DFT results

HSE06-D3//r2SCAN+rVV10 gives CO adsorbate on fluorinated hexagonal La2O3(0001), σ(F) = 15.0 nm⁻² (undissociated, 0.83 molecules/nm²) (remark: not checked against measurements; one of several forms of this termination; the surface is metastable, as it has a lower form) an adsorption energy (negative if bound) of -0.34 eV.

RPBE-D3//r2SCAN+rVV10 predicts that MoO2Cl2 adsorption complex on hydroxylated m-ZrO2(-111) (2.3 terminal OH/nm², 2.3 bridging OH/nm², 2.3 H2O/nm²) (undissociated, 0.75 molecules/nm²) (remark: not checked against measurements; a bond of the surface opens) has an adsorption energy (negative if bound) of -1.54 eV.

RPBE//rev-vdW-DF2 gives atomic I adsorbed on Co/Si-terminated CoSi(100) precovered with 4.3 PF3 per nm² (1.17 nm² cell) (remark: the same calculation in rev-vdW-DF2 missed its lab check on clean surfaces) an adsorption energy (negative if bound) of -1.75 eV and a change in adsorption energy from the clean surface (positive if weaker) of 0.43 eV.

rev-vdW-DF2 gives adsorbed TaBr5 on Al-terminated Al3Ta(110) carrying 17.2 pre-adsorbed H per nm² (lateral cell area: 1.4 nm²) (remark: this method missed its lab check on clean surfaces; the surface itself rearranges; the layer rearranges into a higher form than its reference, and a lower one may exist; it may split as it lands; the search may have missed a lower arrangement of the layer; may include a further rebuilding of the surface) an adsorption energy (negative if bound) of -1.38 eV and a change in adsorption energy from the clean surface (positive if weaker) of 0.98 eV.

r2SCAN+rVV10//rev-vdW-DF2 predicts that CO adsorbed on Al/Co-terminated CoAl(110) precovered with 6.6 CO per nm² (0.91 nm² cell) (remark: the same calculation in rev-vdW-DF2 missed its lab check on clean surfaces; the slab's lower magnetic state isn't used) has an adsorption energy (negative if bound) of -1.98 eV and a change in adsorption energy from the clean surface (positive if weaker) of 0.55 eV.

rev-vdW-DF2//r2SCAN+rVV10 gives AsH3 adsorbed on hydroxylated wurtzite ZnO(0001), with 5.6 bridging OH per nm² (coverage 0.92 per nm², intact) (remark: not checked against measurements; the slab has an unscreened polarization field) an adsorption energy (negative if bound) of -0.29 eV.

r2SCAN+rVV10 predicts that dicobalt hexacarbonyl tert-butylacetylene adsorbed on bare β-Si3N4(0001) (undissociated, 0.67 molecules/nm²) (remark: not checked against measurements; partly dissociated, with a bond stretched by over 18%; the surface is metastable, as it has a lower form; at best metastable, as a reacted form is lower in r2SCAN+rVV10; a bond of the surface opens) has an adsorption energy (negative if bound) of -7.49 eV.

HSE06-D3//r2SCAN+rVV10 gives trisilylamine adsorbed on Si(110), with one H on each top Si atom (undissociated, 0.80 molecules/nm²) (remark: not checked against measurements) an adsorption energy (negative if bound) of -0.55 eV.

optB88-vdW//rev-vdW-DF2 gives IrO2 adsorbed on Ir(100) (remark: the same calculation in rev-vdW-DF2 missed its lab check) an adsorption energy (negative if bound) of -4.91 eV and a formation energy (against Ir(s), H2O(g) and H2(g)) of 1.11 eV.

optB88-vdW//rev-vdW-DF2 gives atomic I adsorbed on Si-terminated CoSi2(111) precovered with 2.7 Me-amd per nm² (1.49 nm² cell, Me-amd: N,N'-dimethylacetamidinate) (remark: the same calculation in rev-vdW-DF2 missed its lab check on clean surfaces; the layer rearranges into a lower form than its reference; the layer has a lower arrangement that the search missed) an adsorption energy (negative if bound) of -2.87 eV.

HSE06-D3//r2SCAN+rVV10 gives HfCp(NMe2)3 adsorbed on bare monoclinic HfO2(001) (coverage 0.95 per nm², intact) (remark: not checked against measurements; partly dissociated, with a bond stretched by over 18%; the surface is metastable, as it has a lower form; a bond of the surface opens) an adsorption energy (negative if bound) of -4.32 eV.

r2SCAN+rVV10//rev-vdW-DF2 gives adsorbed I on Si-precovered (13.4 nm⁻²) Ni-terminated δ-Ni2Si(100) (cell axes ordered b < a < c) (lateral cell area: 1.05 nm²) (remark: the same calculation in rev-vdW-DF2 missed its lab check on clean surfaces; the surface itself rearranges) an adsorption energy (negative if bound) of -3.07 eV and a change in adsorption energy from the clean surface (positive if weaker) of 0.17 eV.

RPBE-D3//r2SCAN+rVV10 predicts that SiH2(NHtBu)2 adsorbed on 4H-SiC(0001), with one H on each top Si atom (coverage 0.64 per nm², intact) (remark: not checked against measurements) has an adsorption energy (negative if bound) of -0.52 eV.

r2SCAN+rVV10//rev-vdW-DF2 gives H2 adsorbate on the Si-terminated (011) surface of PtSi (axis setting b < a < c) precovered with 11.4 F atoms per nm² (lateral cell area: 1.58 nm²) (remark: the same calculation in rev-vdW-DF2 missed its lab check on clean surfaces; the surface itself rearranges; the layer rearranges into a lower form than its reference; an adsorbed state may be short-lived; the search may have missed a lower arrangement of the layer; may include a further rebuilding of the surface; the layer is metastable) an adsorption energy (negative if bound) of -0.06 eV and a change in adsorption energy from the clean surface (positive if weaker) of -0.01 eV.

r2SCAN+rVV10//rev-vdW-DF2 predicts that TaH3Cp2 adsorbed on N-terminated ε-TaN(10-11) (remark: the same calculation in rev-vdW-DF2 missed its lab check; an adsorbate's ring lies on the surface, and has nearly left its metal) has an adsorption energy (negative if bound) of -3.88 eV and a formation energy (against Ta(s), CH4(g) and H2(g)) of 8.26 eV.

RPBE-D3//r2SCAN+rVV10 gives W(NtBu)2(NMe2)2 adsorbed on Ge(100)-(2×1), with one H on each dimer atom (coverage 0.39 per nm², intact) (remark: not checked against measurements) an adsorption energy (negative if bound) of -0.69 eV.

rev-vdW-DF2//r2SCAN+rVV10 gives PH3 adsorbed on AlN(10-10), with one F on each top Al and one H on each top N (coverage 1.08 per nm², intact) (remark: not checked against measurements) an adsorption energy (negative if bound) of -0.35 eV.

rev-vdW-DF2 gives Br* on Si-terminated TaSi2(10-12) pre-covered with 15.7 Si nm⁻² (lateral cell area: 1.53 nm²) (remark: this method missed its lab check on clean surfaces; the surface itself rearranges; the layer rearranges into a lower form than its reference; the layer has a lower arrangement that the search missed; the layer is metastable) an adsorption energy (negative if bound) of -3.23 eV.

rev-vdW-DF2 gives MoOBr4 adsorbed on Si-terminated Mo5Si3(110) (remark: this method missed its lab check) an adsorption energy (negative if bound) of -3.86 eV and a formation energy (against Mo(s), HBr(g), H2O(g) and H2(g)) of -4.90 eV.

rev-vdW-DF2//r2SCAN+rVV10 predicts that NO on GaN(0001) with the top Ga atoms 75% OH- and 25% H2O-covered (undissociated, 0.95 molecules/nm²) (remark: not checked against measurements; the slab has an unscreened polarization field; the surface is metastable, as it has a lower form) has an adsorption energy (negative if bound) of -0.22 eV.

RPBE-D3//r2SCAN+rVV10 predicts that GaMe3 adsorbed on GaAs(110), with one OH on each top Ga and one H on each top As (undissociated, 0.74 molecules/nm²) (remark: not checked against measurements; the surface is metastable, as it has a lower form; at best metastable, as a reacted form is lower in r2SCAN+rVV10) has an adsorption energy (negative if bound) of -0.85 eV.

rev-vdW-DF2 gives CO on F-capped TiN(111), one full F layer on the next layer's N sites (undissociated, 1.08 molecules/nm²) (remark: not checked against measurements; an idealized termination; a bond of the surface opens) an adsorption energy (negative if bound) of 0.40 eV.

rev-vdW-DF2 predicts that the CO/TiC(100) adsorption system with a bare substrate (undissociated, 0.82 molecules/nm²) (remark: the same calculation in r2SCAN+rVV10 missed its lab check) has an adsorption energy (negative if bound) of -1.49 eV.

optB88-vdW//rev-vdW-DF2 gives CH2CHCCH* on Al-terminated Ni2Al3(10-11) (remark: the same calculation in rev-vdW-DF2 missed its lab check) an adsorption energy (negative if bound) of -3.65 eV and a formation energy (against CH4(g) and H2(g)) of 3.15 eV.